First-principles data

| Crystal | System | Method | Remark | Result |
|---|---|---|---|---|
| (2×1)-reconstructed Si(100) surface with each dimer atom capped by one H | C atom (in CH3O; bonded to 3 H and O) of reacted HCHO (turned into CH3O (with H from the slab, on Si)), surface concentration Γ = 0.85 nm⁻² | r2SCAN ΔSCF on r2SCAN+rVV10 geometries | not checked against measurements; other products may be lower | core-level C 1s binding-energy shift (relative to C bonded to 2 H and O in gaseous HCHO) -3.74 eV; initial-state part of the C 1s shift (relative to C bonded to 2 H and O in gaseous HCHO) -1.19 eV; final-state (screening) part of the C 1s shift (relative to C bonded to 2 H and O in gaseous HCHO) -2.55 eV |
| bare W(110) surface | bis(cyclopentadienyl)dihydridomolybdenum adsorbed, 1.13 nm² periodic slab, gas held at 10 Pa | transition-state theory on r2SCAN+rVV10 | the adsorbed molecule has a nearly broken bond | log10 of the equilibrium fractional coverage by the intact molecule, ignoring reactions (250 °C) 0.0 |
| free-standing (100) slab of tetragonal (P42/nmc) HfO2 with 8 cation layers | indices for (a, b, c) = (3.6, 3.6, 5.2) Å, 2 H2O(ads) per 37 Å² on each side | one-shot HSE06 on r2SCAN+rVV10 orbitals and geometries | the same calculation in r2SCAN+rVV10 missed its lab check | surface energy (mean of both faces, relative to the crystal and free H2O at 0 K) 0.13 J/m² |
| the aqueous cleavage of the Si-Si bond of Si(OH)3-SiH3 (a cluster model of silicon) by NH3 | 3 further explicit waters, etchant at 1 mol/L, associative path | B3LYP-D4/C-PCM | this method missed its lab check | Gibbs energy rise at 25 °C (between the two points that set ωB97M-V's barrier) 106.5 kJ/mol |